Computed values

Crystal, Symmetry, System, Method, Remark, Surface energy [J/m2]
Mg3BeGa5, "P321, trigonal", (10-12) surface plane, r2SCAN, -, 1.0
WMoSe2S2, "P-6m2, hexagonal", (10-12) surface plane, r2SCAN+rVV10, may be polar, 1.3
Ba2PdH4, "Pnma, orthorhombic", (101) surface plane, r2SCAN+rVV10, -, 0.6
SnIrI5, "P21, monoclinic", (10-2) surface plane, r2SCAN, -, 0.0
Sc3AlO6, "R-3, rhombohedral", (21-31) surface plane, r2SCAN, -, 1.5
hexagonal gallium(III) sulfide, -, (11-20) surface plane, r2SCAN, -, 0.6
ScPd3, P63/mmc, (20-21) surface, r2SCAN, -, 1.7
lithium ditellurite, "Pbcn, orthorhombic", (110) surface plane, r2SCAN, -, 0.2
Ga10Si2O19, "Cmc21, orthorhombic", (001) surface plane, r2SCAN, may be polar, 1.3
Sc2Co3Ga, "P-3m1, trigonal", (10-12) surface plane, r2SCAN, -, 1.6
KNiCr4S8, "C2/m, monoclinic", (20-1) surface plane, r2SCAN, -, 0.4
CaCoAlO4, "Pnma, orthorhombic", "(110) surface plane, spin-unpolarized", r2SCAN, -, 2.0
barium digermanide, "Pnma, orthorhombic", (010) surface plane, r2SCAN, -, 0.5
MoReSi4, "P4/mmm, tetragonal", (110) surface plane, r2SCAN, -, 1.4
Ti2NbWC4, "I-4m2, tetragonal", (100) surface plane, r2SCAN, -, 1.6
ZrTiZn4, "F-43m, cubic", (100) surface plane, r2SCAN, -, 1.8
CsHfVO5, "Pna21, orthorhombic", (111) surface plane, r2SCAN, perhaps lowered by a distortion, 0.8
CuAg5In2, "P4/mmm, tetragonal", (112) surface plane, r2SCAN, -, 0.8
monoclinic sodium hexafluoroscandate, -, (10-2) surface plane, r2SCAN+rVV10, perhaps lowered by a distortion, 0.6
Rb4SrO2(O2), "Cccm, orthorhombic", (111) surface plane, r2SCAN, -, 0.4
GaAsSe3, "P3m1, trigonal", (0001) surface plane, r2SCAN+rVV10, -, 0.1
Cu4BeSi2S7, Cc, (150) surface, r2SCAN, may be polar, 0.5
CsPd2P4, I4/mmm, (211) surface, r2SCAN, -, 0.4
Nb3Si5As, "C2, monoclinic", (112) surface plane, r2SCAN+rVV10, -, 2.0
TiAl2Ge, "Cmcm, orthorhombic", (010) surface plane, r2SCAN, -, 1.0
NdThB2CN3, "R32, rhombohedral", (12-32) surface plane, r2SCAN, may be polar, 1.6
K3PtO4, C2/m, (110) surface, r2SCAN, perhaps lowered by a distortion, 0.2
Mg2RhB6, "Pbam, orthorhombic", (231) surface plane, r2SCAN, -, 2.0
MgBe31C16, I-43m, (110) surface, r2SCAN+rVV10, -, 2.2
Mg22SnTe24, "Amm2, orthorhombic", (010) surface plane, r2SCAN, -, 0.4
Hf2Cd2N, "P-3m1, trigonal", (0001) surface plane, r2SCAN, -, 0.9
antiferroelectric orthorhombic lead hafnate, -, (100) surface plane, r2SCAN, -, 1.1